DFT results

* D022 TiAl3 in #139: PBE unit-cell parameter a 3.845 Å, c-axis length 8.623 Å [measured: a = 3.85, c = 8.6 Å (TiAl3 type (DO22))]
* fluorite-type SrF2: PBE unit-cell parameter a 5.856 Å [measured: a = 5.792 Å (cubic)]